{"formula": "rhombohedral ordered GaP0.8As0.2", "sg": "R3m", "xc": "BLYP", "conduction-band effective mass [mₑ]": 0.10}